r2SCAN meta-GGA gives the 193Ir nuclear gamma resonance (NGR) spectrum of LaIrAl<sub>3</sub> (I4mm) a δ<sub>IS</sub> (Ir, rel. to Ir metal) of 1.10 mm/s.

r2SCAN meta-GGA gives the 193Ir nuclear gamma resonance (NGR) spectrum of LaIrIn (Pnma) a δ<sub>IS</sub> (Ir, rel. to Ir metal) of 1.00 mm/s.